{"formula": "W3Te2Se4", "sg": "P3m1", "xc": "r2SCAN+rVV10", "nearest neighbours (W–Se) [Å]": 2.55, "nearest neighbours (W–Te) [Å]": 2.70}
{"formula": "PdCu3Zn4", "sg": "P4/mmm", "xc": "r2SCAN", "nearest neighbours (Cu–Zn) [Å]": 2.53, "nearest neighbours (Pd–Zn) [Å]": 2.59}
{"formula": "Sr2AuGa7", "sg": "P-4m2", "xc": "r2SCAN", "nearest neighbours (Ga–Ga) [Å]": 2.54, "nearest neighbours (Au–Ga) [Å]": 2.62, "nearest neighbours (Sr–Ga) [Å]": 3.37}
{"formula": "NaMoP2O7", "sg": "P2_1/c", "xc": "r2SCAN+U", "nearest neighbours (P–O) [Å]": 1.50, "nearest neighbours (Mo–O) [Å]": 2.06, "nearest neighbours (Na–O) [Å]": 2.42}
{"formula": "La2AsN", "sg": "P2/c", "xc": "r2SCAN+rVV10", "nearest neighbours (La–N) [Å]": 2.37, "nearest neighbours (La–As) [Å]": 3.04}
{"formula": "Ni8GeAs2", "sg": "C2/m", "xc": "r2SCAN", "nearest neighbours (Ni–As) [Å]": 2.28, "nearest neighbours (Ni–Ge) [Å]": 2.41}
{"formula": "Sr2Au4In3Sn", "sg": "P-4m2", "xc": "r2SCAN", "nearest neighbours (Au–In) [Å]": 2.70, "nearest neighbours (Au–Sn) [Å]": 2.81, "nearest neighbours (Sr–Au) [Å]": 3.60}
{"formula": "Ca2MgRh2", "sg": "Immm", "xc": "r2SCAN", "nearest neighbours (Mg–Rh) [Å]": 2.64, "nearest neighbours (Ca–Rh) [Å]": 3.04}
{"formula": "Ta4GeB2As", "sg": "P-6m2", "xc": "r2SCAN", "nearest neighbours (Ta–B) [Å]": 2.26, "nearest neighbours (Ta–As) [Å]": 2.64, "nearest neighbours (Ta–Ge) [Å]": 2.71}
{"formula": "LiCeCd6", "sg": "P4/mmm", "xc": "r2SCAN", "nearest neighbours (Cd–Cd) [Å]": 2.96, "nearest neighbours (Li–Cd) [Å]": 2.96, "nearest neighbours (Ce–Cd) [Å]": 3.21}
{"formula": "Bi2AlTe2BrCl4", "sg": "C2/c", "xc": "r2SCAN+rVV10", "nearest neighbours (Al–Cl) [Å]": 2.14, "nearest neighbours (Bi–Te) [Å]": 2.97, "nearest neighbours (Bi–Br) [Å]": 3.21}
{"formula": "CsRbUSe3", "sg": "C2/c", "xc": "r2SCAN+rVV10", "nearest neighbours (U–Se) [Å]": 2.66, "nearest neighbours (Rb–Se) [Å]": 3.26, "nearest neighbours (Cs–Se) [Å]": 3.81}